Calculated properties

Q: What does AM05 give for a neutral H interstitial in SnSi11 [P31m] (36-atom cell, Si-rich) (remark: doubtful: it includes the strain energy of another functional's geometry)?
A: The energy of formation is 1.2 eV.

Q: What does AM05 give for a neutral Cs vacancy in CsPbIrH6 [P3m1] (72-atom cell)?
A: The net magnetic moment of the simulation cell (spin only) is 1 Bohr magnetons and the largest local spin magnetic moment μ_spin is 0.163 Bohr magnetons.

Task: estimate the r2SCAN meta-GGA result for a Se-on-At substitution (Se_At) in GeBrAt [P3m1] (1 in 9).
Answer: calculated widest band gap in the vicinity of the Fermi level 1.947 eV and calculated gap between the highest occupied and lowest unoccupied levels 0.000 eV

Task: estimate the MVS result for a (11-20) film of La6Co2Pd (about 14 Å thick ({10-10} on the underlying hexagonal axes)).
Answer: D(E) averaged from about 0.2 eV below to about 0.2 eV above EF 1.140 states/eV per atom

Task: estimate the r2SCAN+SOC result for HfRh6Al5 [Cmmm].
Answer: D(E) averaged from about 0.4 eV below to about 0.4 eV above EF 0.386 states/eV per atom

Task: estimate the OFR2 result for a Zr-on-Y substitution (Zr_Y) in Zn4PdY [F-43m] (1 in 4) (remark: doubtful: it includes the strain energy of another functional's geometry).
Answer: substitution energy 0.7 eV

Q: What does LDA+U give for ordered Zr0.5Ti0.5O2(100) [P-421m] (9.4 Å film)?
A: The ionisation energy is 7.6 eV.

Task: estimate the DFT-LDA result for the (110) surface of MnRu5Al4 [P4/mmm] (6.3 Å film).
Answer: electron work function 4.8 eV

Task: estimate the r2SCAN+rVV10 result for a Pt-on-Mo substitution (Pt_Mo) in 2H-MoS2 (1 in 8).
Answer: substitution energy 4.7 eV

Q: What does LAK give for S substituting for Cl (site 2 of 2) in RbCl [R3m] (25% S) (remark: doubtful: differences from other cells or methods may come from unequal k-meshes, smearings or other settings)?
A: The largest local spin magnetic moment μ_spin is 0.601 Bohr magnetons.

Q: What does r2SCAN+rVV10 give for I substituting for Se (site 3 of 4) in MgZn7S4Se4 [P3m1] (25% I)?
A: The calculated widest band gap in the vicinity of the Fermi level is 1.104 eV and the calculated gap between the highest occupied and lowest unoccupied levels is 0.000 eV.

Task: estimate the r2SCAN meta-GGA result for a Mn-on-Ti substitution (Mn_Ti) in Al3Ni2Ti [P4/mmm] (1 in 4).
Answer: D(E) averaged from about 0.4 eV below to about 0.4 eV above EF 0.467 states/eV per atom, spin polarization around the Fermi energy -1.44 %, net magnetic moment of the simulation cell (spin only) 2.811 Bohr magnetons and largest local spin magnetic moment μ_spin 3.310 Bohr magnetons

Q: What does HSE06 hybrid DFT give for AuNiMn4N2 [P-6m2]?
A: The D(E) averaged from about 0.2 eV below to about 0.2 eV above EF is 0.397 states/eV per atom, the spin polarization around the Fermi energy is -17.88 % and the largest local spin magnetic moment μ_spin is 3.095 Bohr magnetons.

Q: What does r2SCAN meta-GGA give for CeYbSe3(100) [Cmcm] (6.0 Å film)?
A: The surface energy per unit area is 0.8 J m-2.

Task: estimate the r2SCAN meta-GGA result for the (010) surface of MgPdGa [Pnma] (4.2 Å film).
Answer: electron work function 4.1 eV

Q: What does DFT (PBEsol) give for PtPdNi2 [Cm] (remark: doubtful: it relaxed to a cell whose proportions differ from the given one's by over 8%)?
A: The D(E) averaged from about 0.4 eV below to about 0.4 eV above EF is 1.506 states/eV per atom, the spin polarization around the Fermi energy is -57.31 % and the largest local spin magnetic moment μ_spin is 0.808 Bohr magnetons.

Task: estimate the vdW-DF-cx result for an In-on-Ga substitution (In_Ga) (next to 4 N) in Ga2NP [R3m] (1 in 16) (remark: doubtful: it includes the strain energy of another functional's geometry).
Answer: substitution energy 0.5 eV

Q: What does HISS give for In4N3As(11-20) [P3m1] (5.5 Å film)?
A: The electron affinity (EA) is 4.4 eV.

Q: What does SCAN+rVV10 give for a Sb-on-Sc substitution (Sb_Sc) in AlB2-type ScB2 (1 in 8)?
A: The D(E) averaged from about 0.4 eV below to about 0.4 eV above EF is 0.285 states/eV per atom.

Task: estimate the r2SCAN meta-GGA result for the (001) surface of LaVO4 [I41/a] (5.9 Å film).
Answer: surface energy per unit area 0.7 J m-2

Task: estimate the DFT (PBEsol) result for the (001) surface of SrCu2In5 [C2/m] (4.0 Å film).
Answer: electron work function 4.1 eV

Task: estimate the MACE-MPA-0 (machine-learned potential) result for Zr3Zn2O [P4132].
Answer: V/N 17 A^3/atom

Task: estimate the r2SCAN meta-GGA result for a Zn-on-Ni substitution (Zn_Ni) in Cu2NiMg4 [R-3m] (1 in 4).
Answer: lattice parameter along the a axis 4.389 Å, c lattice constant 21.15 Å, doped-site bond distance d_avg, averaged over the 14 nearest neighbours 2.868 Å and relative change in volume per atom 1.413 %

Q: What does r2SCAN meta-GGA give for a Sb-on-Pb substitution (Sb_Pb) in tetragonal TiPbO3 [P4mm] (1 in 8) (remark: doubtful)?
A: The net magnetic moment of the simulation cell (spin only) is 0.111 Bohr magnetons and the largest local spin magnetic moment μ_spin is 0.014 Bohr magnetons.

Task: estimate the GAM result for a neutral interstitial B atom (B_i) in In2ZnSc [P4/mmm] (32-atom cell, from the pure elements) (remark: doubtful: it includes the strain energy of another functional's geometry).
Answer: energy of formation 2.7 eV

Task: estimate the DFT (PBEsol) result for Lu2S2Te(010) [Immm] (5.2 Å film).
Answer: electron affinity (EA) 3.4 eV

Q: What does PBEsol+DMFT give for a Sc-on-Y substitution (Sc_Y) (15-fold site) in Co12Y2P7 [P-6] (1 in 4)?
A: The maximum dynamically screened moment of a d shell in the paramagnetic state is 0.450 Bohr magnetons and the maximum equal-time d-shell moment is 1.470 Bohr magnetons.

Task: estimate the optPBE-vdW result for a neutral vacancy on the Rh sublattice (V_Rh) in PtRhYSi2 [I-4m2] (25-atom cell, from the pure elements) (remark: doubtful: it includes the strain energy of another functional's geometry).
Answer: energy of formation 1.5 eV

Task: estimate the r2SCAN meta-GGA result for Zr substituting for Ca in CaYAu2Ga4 [Amm2] (1 in 4).
Answer: D(E) averaged from about 0.4 eV below to about 0.4 eV above EF 0.296 states/eV per atom

Q: What does r2SCAN meta-GGA give for Pb2CdSnSe4 [R3m]?
A: The reciprocal of the direction-averaged inverse hole effective mass is 0.251 m_e.

Q: What does optPBE-vdW give for GaAgSO [I212121] (remark: doubtful: the gap is so narrow that the bands may be inverted)?
A: The reciprocal of the direction-averaged inverse hole effective mass is 0.720 m_e.

Q: What does DFT (PBEsol) give for a two-dimensional (2D) nanosheet of ZrHf4S8Te2?
A: The electron work function is 5.1 eV.